{"formula": "bare RuAl(110)", "case": "surface Al atom (bonded to 6 Ru and 3 Al, and to Co of the adsorbate; level with the adsorbate-free surface's top heavy atom; one of 2 alike) beside intact adsorbed CoCp2, coverage 1.00 per nm²", "xc": "r2SCAN on r2SCAN+rVV10 geometries", "remark": "partly dissociated, with a bond stretched by over 18%; may be in another magnetic state; at best metastable, as a reacted form is lower", "max–min spread in initial-state Al 2p3/2 chemical shifts among like atoms [eV]": 0.29}